Computed values

* bare W(110), trimethylaluminium adsorbed on a full inhibitor layer of (dimethylamino)trimethylsilane (bound by SiMe3(NMe2) → SiC5H14N* + ½ H2; 2.0 per nm²), 1.48 nm² cell: transition-state theory on optB88-vdW//r²SCAN+rVV10 (remark: not checked against measurements; with estimated vibrations) Arrhenius activation energy of molecular desorption at 250 °C 0.46 eV, log10 of the rate constant for non-dissociative desorption in s⁻¹ at 150 °C 10.4, log10 of the rate constant for non-dissociative desorption in s⁻¹ at 250 °C 11.5, log10 of the rate constant for non-dissociative desorption in s⁻¹ at 350 °C 12.2